Computed values

Within r2SCAN meta-GGA, a F interstitial in cubic InAs in F-43m, no. 216 (in the q = -1 charge state) (remark: the host's gap nearly or wholly closes in this functional) is found to have a stretching force constant between F and In (the nearest In) of 0.0 eV/Å², a stretching force constant between F and In (the 2nd to 4th nearest In) of 0.0 eV/Å² and a stretching force constant between F and As (the 6 nearest As) of 1.2 eV/Å².
Within rev-vdW-DF2, the band of the twist of SiH2 bonded to I and O (mixed with the rock of SiH2 bonded to I and O; one mode per cell) at the reacting site before the step O-SiH2I* + H2O → O-SiH2(OH)* + HI (earlier: SiH2I2 binds at O-H and loses I as HI) on α-cristobalite SiO2(101) surface with 4.9 single silanol groups per nm² (supercell cross-section 1.6 nm²) (remark: such values missed their lab check in r2SCAN+rVV10) is found to have a harmonic wavenumber of 700 cm-1.
Within PBE0-D3(BJ)//ωB97X-D3(BJ), the gas-phase dissociative ionization e⁻ + SiCl(NHMe) → SiCl⁺ + NHMe + 2 e⁻ (remark: not checked against measurements) is found to have a thermochemical threshold energy at 0 K of 11.59 eV.
The reaction Mo(PhEt)2 → C16H19Mo* + H* (by C-H scission; Mo(PhEt)2 = bis(ethylbenzene)molybdenum) at a full inhibitor layer of ethanol (bound by EtOH → C2H5O* + ½ H2; 5.9 per nm²), less one molecule per cell, on bare Mo(110) surface (simulation cell cross-section 1.54 nm²) was studied in r²SCAN+rVV10 (remark: not checked against measurements; an unconfirmed saddle; the inhibitors move aside, over an unknown barrier; the reference layer relaxed to a lower form), where its transition-state energy (relative to the separated reactants) equals 0.25 eV, its activation barrier (from the adsorbed state) equals 1.05 eV and its shift of the transition-state energy by the inhibitor (inhibited less uninhibited surface, each at its best site) equals 3.77 eV.